Simulation summary

α-MoSi2, temperature: 300 / r2SCAN meta-GGA (remark: without scattering by electrons; metallic, and in good metals electrons carry most of the heat; the lattice part leaves out scattering by electrons, so may be too high) / max. principal κL (300 K, BTE, r2SCAN) 46.40 W m⁻¹ K⁻¹ / average lattice thermal conductivity κL at 300 K without isotope scattering (Boltzmann transport equation, r2SCAN) 53.88 W m⁻¹ K⁻¹ / a-axis lattice thermal conductivity at 300 K (r2SCAN, phonon BTE) 36.26 W m⁻¹ K⁻¹ / b-axis lattice thermal conductivity at 300 K from the Boltzmann transport equation with r2SCAN 36.26 W m⁻¹ K⁻¹ / phonon thermal conductivity along the c axis at 300 K from r2SCAN Boltzmann transport calculations 46.40 W m⁻¹ K⁻¹; vs lab value: thermal conductivity = 50 W/(m K) (tetragonal), thermal conductivity = 58.9 W/(m K) (C11b)
half-Heusler HfNiSn (space group F-43m), temperature: 300 / r2SCAN meta-GGA / max. principal κL (300 K, BTE, r2SCAN) 19.07 W m⁻¹ K⁻¹ / average lattice thermal conductivity κL at 300 K without isotope scattering (Boltzmann transport equation, r2SCAN) 19.98 W m⁻¹ K⁻¹ / proportion of heat-carrying phonon scattering due to four-phonon interactions in an r2SCAN BTE calculation at 300 K 3.4 % / phonon mean-free-path at a normalised accumulated thermal conductivity of 0.5 at 300 K (Peierls–Boltzmann equation, r²SCAN) 74.9 nm / a-axis lattice thermal conductivity at 300 K (r2SCAN, phonon BTE) 19.07 W m⁻¹ K⁻¹ / b-axis lattice thermal conductivity at 300 K from the Boltzmann transport equation with r2SCAN 19.07 W m⁻¹ K⁻¹; vs lab value: thermal conductivity = 6.7 W/(m K) (half-Heusler, 298 K)